ZrTi$_{3}$Si$_{4}$ in Pmm2 by PBE (remark: doubtful: it includes the strain energy of another functional's geometry) => formation energy -0.51 eV/atom
MgAu$_{3}$ in Pm$\bar{3}$m by SevenNet-0 (machine-learned potential) => formation energy -0.40 eV/atom
Hg$_{2}$SSe in P3m1 by LDA => formation energy -0.23 eV/atom
MgSnSSe in R3m by PET-OMAD-S (machine-learned potential) => formation energy -0.86 eV/atom
Fe$_{4}$Co in R$\bar{3}$m by BLYP (remark: doubtful: it includes the strain energy of another functional's geometry) => formation energy -0.04 eV/atom
TiMoTe$_{4}$ in P2/m by SevenNet-0 (machine-learned potential) (remark: doubtful: it includes the strain energy of another functional's geometry) => formation energy -0.51 eV/atom
TiNiGeV in Pmn2$_{1}$ by r²SCAN => formation energy -0.34 eV/atom
InScO$_{3}$ in R3c by LDA => formation energy -2.84 eV/atom
NaVSeS in P$\bar{6}$m2 by LDA => formation energy -1.07 eV/atom
TaWS2Se2 in P-6m2 by LDA (remark: doubtful: it includes the strain energy of another functional's geometry) => formation energy -0.87 eV/atom
CaZn$_{2}$As$_{2}$ in P$\bar{3}$m1 by PBE => formation energy -0.65 eV/atom
NiIn$_{2}$ in Fm$\bar{3}$m by PET-OMat-S (machine-learned potential) => formation energy -0.13 eV/atom
NaLuVO$_{4}$ in I4mm by PBE => formation energy -2.60 eV/atom
KLaHf$_{2}$O$_{6}$ in P4/mmm by PBE => formation energy -3.22 eV/atom
CdAl$_{2}$SnO$_{6}$ in P$\bar{6}$m2 by LDA => formation energy -1.95 eV/atom
Ba$_{2}$Hf$_{2}$P$_{3}$Cl$_{3}$ in P$\bar{6}$m2 by PBEsol => formation energy -1.41 eV/atom
Ba$_{2}$TiSnO$_{6}$ in Pmm2 by PBEsol => formation energy -2.76 eV/atom
TiNiZn$_{2}$ in Fm$\bar{3}$m by r²SCAN => formation energy -0.23 eV/atom
monoclinic Sn4SSeTe2 in Pm by r2SCAN+rVV10 (remark: doubtful: it includes the strain energy of another functional's geometry) => formation energy -0.35 eV/atom
BiS$_{2}$ in C2/m by LDA (remark: doubtful: it includes the strain energy of another functional's geometry) => formation energy -0.40 eV/atom
Ag3Pd3Sb2 in I-4m2 by PBE (remark: doubtful: it includes the strain energy of another functional's geometry) => formation energy -0.12 eV/atom
Pb3SnO in Pm-3m by r2SCAN+rVV10 => formation energy -0.33 eV/atom
GaAlAs$_{2}$ in P4/mmm by r2SCAN+rVV10 => formation energy -0.16 eV/atom
WNiAl3 in I4mm by PBE => formation energy -0.17 eV/atom